DFT results

- Sr2Pd2As (C2/m): r2SCAN+rVV10 unscreened free-carrier plasma energy ħω_p 2.31 eV, minimum principal-axis bare plasma energy ħω_p,min 1.00 eV, lowest plasmon frequency 10.92 eV, solar energy absorption of an opaque layer 52 %, visible light transmittance of a 10 nm film 37 %, width of the energy range where the principal components of Re ε differ in sign 0.06 eV
- La4RuRh (C2/c): r2SCAN meta-GGA unscreened free-carrier plasma energy ħω_p 3.09 eV, minimum principal-axis bare plasma energy ħω_p,min 2.12 eV, lowest plasmon frequency 10.97 eV, −ε1/ε2 at 633 nm 0.04, solar energy absorption of an opaque layer 44 %, visible light transmittance of a 10 nm film 28 %
- ordered Mg0.6Zn0.4 (P42/mnm): r2SCAN meta-GGA unscreened free-carrier plasma energy ħω_p 5.88 eV, lowest plasmon frequency 11.73 eV, −ε1/ε2 at 633 nm 1.4, solar energy absorption of an opaque layer 17 %, visible light transmittance of a 10 nm film 16 %, width of the energy range where the principal components of Re ε differ in sign 0.00 eV
- Ru3Al2Ge (Cmmm): r2SCAN meta-GGA unscreened free-carrier plasma energy ħω_p 6.38 eV, minimum principal-axis bare plasma energy ħω_p,min 5.59 eV, solar energy absorption of an opaque layer 41 %, visible light transmittance of a 10 nm film 50 %, mean ε2 over 800–2500 nm (interband only, no Drude term) 8.3